Q: What does r²SCAN give for zinc diffusion via vacancies in Ti2AlC (titanium aluminum carbide) in #194 (on Al's site, paired with a vacancy of Al)?
A: The Bader charge of Zn in the lowest-energy configuration is -1.07 e, the magnetic moment of the zinc atom in the minimum-energy configuration is 0 Bohr magnetons, the ΔV_rel (ground state) is -0.4 Å3, the shortest Zn-Ti distance in the lowest-energy state is 2.85 Å and the shortest Zn-Al distance in the lowest-energy state is 2.97 Å.

Q: What does HSE06 give for Sc on Hf's site next to interstitial H in HfZrO4 in Pc (polar orthorhombic phase, Hf and Zr in alternate (001) planes, charge -1, spin 1/2, about C1 symmetry, nucleus: Zr with 7 O at 2.05 to 2.25 Å, 3.54 Å from the atom with the most spin) (remark: not checked against measurements; this charge is never the stable one)?
A: The e²qQ/h (⁹¹Zr) is -21.0 MHz and the quadrupole asymmetry parameter is 0.50.

Q: What does r2SCAN+rVV10 give for the reaction Si-C + H2S → Si-SH + H-C of one molecule with one Si-C bond in hydrogen-free a-SiOC containing 9 at.% carbon (Si42C10O64 cell) (at one 1.94 Å bond picked for a low transition state, with the attacked Si bonded to 3 O and 1 C, and the leaving C to 4 Si at angles of 106°, 110° and 114° to the bond, with the molecule beside it, before it reacts) (remark: the glass is a bond-switching model)?
A: The QTAIM charge of the attacked Si center is 3.09 e, the net atomic charge of the leaving C from Bader analysis is -2.73 e, the net Bader charge on the reacting molecule's S is 0.07 e and the Bader charge on the transferred H atom is 0.00 e.

Q: What does r2SCAN+rVV10 give for Re single atom on defective free-standing 1H-WSe2 monolayer with a four-atom vacancy (1 W + 3 neighbouring Se) cut from the upper side (remark: this method missed its lab check)?
A: The E_bind at the most favourable binding site, free-atom reference, positive when bound is 7.90 eV, the energy relative to bulk Re at its deepest site is 0.06 eV and the energy of the most strongly bound site measured from the adatom state on the pristine sheet is -7.08 eV.

Task: estimate the r²SCAN result for a vacant O site near the interface of the HfO2/SiO2 stack on the (001) face of Si (2.3 Å into the amorphous SiO2 from interface 3, the second interface of SiO2 with HfO2, at a site bonded to 2 Si) (remark: one site in one model; shallow levels aren't counted).
Answer: thermodynamically stable charge state across the entire band gap of Si 0.00 e

Q: What does HSE06 on r2SCAN+rVV10 geometries give for a ZrS2-supported PtSSe layer (S-Pt-Se bottom to top) in AbC BcA registry (sites lettered from the bottom, anions in capitals, strained to a common lattice) (remark: not checked against measurements)?
A: The valence-band maximum (VBM) energy referenced to the upper vacuum level, at a fraction 0.25 of the path from Γ to K is -5.995 eV, the projected weight of the highest-energy valence band state on layer 1 from the bottom is 20 %, the projected weight of the highest-energy valence band state on layer 2 from the bottom is 80 %, the M-valley conduction band edge Ec relative to the vacuum level on the upper side is -4.396 eV, the wavefunction weight on layer 1 from the bottom at the conduction band edge Ec is 99 % and the wavefunction weight on layer 2 from the bottom at the conduction band edge Ec is 1 %.

Q: What does DD-PBE0 on HSE06 geometries give for substitutional zinc on the aluminum site next to substitutional germanium on the aluminum site in α-Al2O3 in #167 (charge -1, spin 1/2, about C3 symmetry, nucleus: Al with 6 O at 1.83 to 1.99 Å, 2.82 Å from the atom with the most spin, mean of 3 alike) (remark: this charge is never the stable one; the isotropic part lacks core polarization)?
A: The a_iso(²⁷Al) is -4.45 MHz and the ²⁷Al anisotropic hyperfine constant b (A∥ = a + 2b) is 0.50 MHz.

Task: estimate the r²SCAN result for substitutional titanium on the molybdenum site next to substitutional nitrogen on the sulfur site in 2H-MoS2 in #194 (2H polytype, at the measured lattice, charge -1, Cs symmetry).
Answer: d(N–Ti) at the defect 1.964 Å and total spin moment m_spin 0 Bohr magnetons

Q: What does r2SCAN+rVV10 give for a single Ir adatom on Au(100) (remark: this method missed its lab check on metal adatoms; the adatom is metastable, as it's lower once it enters or rearranges the surface; functionals disagree on its spin)?
A: The adsorption energy referenced to the isolated gas-phase atom (negative if bound) is -4.563 eV.

Task: estimate the ωB97M-V//r2SCAN+rVV10 result for the ligand transfer F* + GeCl4 → Cl* + GeFCl3, which hands Cl to a top Si atom (originally bonded to 3 O and 1 F) on amorphous SiO2 surface with an F coverage of 4.1 nm⁻² (1.45 nm² cell) (remark: r2SCAN+rVV10 missed its lab check on barriers; one patch of a glass that a learned potential made; the surface is metastable, as it has a lower form).
Answer: E(TS) − E(adsorbed state) 2.14 eV, TS energy relative to separated reactants 1.55 eV, reverse activation energy from the adsorbed products 1.11 eV and overall energy barrier, desorption included (largest energy rise from any state to any later state) 2.14 eV

Q: What does harmonic transition-state theory on RPBE//rev-vdW-DF2 give for the reaction Si2H6* → 2 SiH3* on Ru/Si-terminated CsCl-type RuSi(110) precovered with 2.1 tmm per nm² (0.97 nm² cell, tmm: trimethylenemethane) (remark: an adsorbate has partly split; it may split as it lands)?
A: The log10 of the forward rate coefficient in s⁻¹ at 200 °C is 4.2, the log10 of the forward rate coefficient in s⁻¹ at 300 °C is 5.8 and the log10 of the forward rate coefficient in s⁻¹ at 400 °C is 7.0.

Q: What does r2SCAN+rVV10 give for the reaction O-H* + SiH2Cl2 → O-SiH2Cl* + HCl (first ligand exchange) on hydroxylated bixbyite In2O3(111) with 3.4 bridging OH nm⁻² (1.78 nm² cell) (remark: other bonds change too)?
A: The change in zero-point energy from isolated reactants to isolated products is -0.08 eV.

Q: What does PBEsol give for bcc Mo asymmetric Σ75 (3 -4 0)/(2 -11 10) GB, 52.2° misorientation, with interstitial S (site ranked 85 of 93 from the most stable by a learned potential, 0.67 solute atoms per nm²) (remark: not checked against measurements; the solute changed the boundary's structure)?
A: The segregation energy relative to the most stable bulk Mo site (negative = bound) is 0.55 eV.

Task: estimate the r²SCAN result for V_O + S near the interface of a-La2O3 on a-SiO2 (1.8 Å into the amorphous La2O3 from interface 1) (remark: one site in one model; one charge is only metastable; the glass itself may hold the carrier; the defect moves or rebonds away from this site; includes a wider rearrangement of the stack; its depth differs with its charge; the same calculation in HSE06 missed its lab check).
Answer: E(0/-1) − EV, with EV of amorphous La2O3 4.25 eV

Task: estimate the rev-vdW-DF2 result for the surface dissociation step AlHI* + * → AlH* + I* on Al/Ir-terminated IrAl(110).
Answer: magnitude of the TS imaginary frequency with the slab atoms held fixed 40 1/cm and net Bader charge on the adsorbate in the activated complex 0.70 e

Task: estimate the r²SCAN result for interstitial hydrogen next to substitutional zinc on the gallium site in CuAu-I ordered In0.5Ga0.5As in #115 (In and Ga in alternate (001) planes (the real alloy is mostly random), charge 0).
Answer: In Bader charge averaged over 2 atoms located 4.5 Å from the center of the defect 0.70 e, As Bader charge averaged over 2 atoms located 4.6 Å from the center of the defect -0.69 e, QTAIM charge of a single Ga atom 4.6 Å away from the defect centre 0.68 e and QTAIM charge of a single As atom 4.9 Å away from the defect centre -0.69 e

Q: What does r2SCAN-D4//ωB97X-D3(BJ) give for the gas-phase silylation HfI4 + SiH2Cl2 → Hf(SiHCl2)I3 + HI (remark: not checked against measurements; an atom bridges the metal and another atom in the product)?
A: The heat of reaction ΔH at 298 K is 179.8 kJ mol⁻¹.

Q: What does PBEsol on rescaled r2SCAN geometries give for a free-standing [100] NW (diameter 0.42 nm) of Nb-Al compound Nb3Al in #223 (4 atoms per repeat, as AlNb3, 300 K, current along the wire) (remark: not checked against measurements)?
A: The ballistic electrical conductance for a chemical potential shift of -0.2 eV is 0.751 G₀, the ballistic electrical conductance for a chemical potential shift of -0.1 eV is 0.0247 G₀, the ballistic electrical conductance for a chemical potential shift of +0.1 eV is 0.0277 G₀ and the ballistic electrical conductance for a chemical potential shift of +0.2 eV is 0.799 G₀.

Task: estimate the r2SCAN with a full core hole result for an O atom (neighbours Ga at 1.84 Å (which has 4 O), Ga at 1.86 Å (4 O), Zn at 1.99 Å (4 O)) in amorphous Ga-Zn mixed oxide with a molar Ga-to-Zn ratio of 5:1 (defect-free, quenched sample 4, 1 eV broadening, energy scale calibrated to ZnO's measured peak) (remark: such values missed their lab check; a learned potential made the glass).
Answer: oxygen K-edge XAS onset (0.25 Mb cross-section threshold) 532.97 eV, O K-edge absorption centroid position in the 528–548 eV window 538.75 eV, 1st peak energy in O K-XANES (of 3 peaks) 535.1 eV, energy of the 2nd of 3 maxima in the oxygen K-edge X-ray absorption spectrum 544.4 eV and O K-edge XAS peak energy E_peak (3rd of 3) 546.9 eV

Q: What does r2SCAN+rVV10 give for the band of the Hf-O stretch of OH bonded to Hf and Mo (mixed with the skeletal bend at Mo bonded to Cl and four O; Hf-O stretch of O bonded to Hf and Mo; one mode per cell) at the reacting site after the step O-H* + MoO2Cl2 → O-MoO2Cl* + HCl on a-HfO2 terminated by OH at an areal density of 6.7 nm⁻² (1.2 nm² cell) (remark: such values missed their lab check in r2SCAN+rVV10; one small patch, and a learned potential made the glass; the product may have lower forms; less sure, as it couples to atoms that were held)?
A: The harmonic vibrational frequency is 393 1/cm and the harmonic wavenumber with deuterium substituted for hydrogen is 374 1/cm.

Q: What does HSE06 on r2SCAN geometries give for an In atom (neighbours O at 2.12, 2.15, 2.19, 2.20 and 2.39 Å; H at 1.80 Å; nearest metal In at 3.27 Å; 1.8 Å from the defect) at interstitial H (charge -1; as H on metal; nearest metals In at 1.8 Å, In at 2.1 Å, In at 3.1 Å, Ga at 3.3 Å and Ga at 3.3 Å) in amorphous In-Ga mixed oxide with a molar In-to-Ga ratio of 1:1 (remark: such values missed their lab check, which had only other elements; a learned potential made the glass; usually not the lowest form at this charge; includes a lasting rearrangement of the glass)?
A: The ¹¹⁵In nuclear quadrupole coupling constant (C_Q) is 285 MHz and the η (EFG) is 0.74.

Q: What does HSE06 give for substitutional oxygen on the tellurium site in α-GeTe in #160?
A: The r_min(O–Ge), charge state q = -3 is 1.87 Å and the Δr(O) from the lattice site, q = -3 is 1.12 Å.

Q: What does CCSD(T)//ωB97X-D3(BJ) give for the gas-phase dissociative ionization e⁻ + InCl2(NEtMe) → InCl2⁺ + NEtMe + 2 e⁻ (remark: not checked against measurements)?
A: The minimum energy thermochemically required for the reaction at 0 K is 10.61 eV.

Task: estimate the r²SCAN result for Mg+Ge co-substituted AlN in the zinc blende structure (cation site fractions: Mg 25%, Ge 25%) (stress-free, one quasi-random Al24Mg12Ge12N48 cell) (remark: not checked against measurements).
Answer: a-axis lattice constant 4.463 Å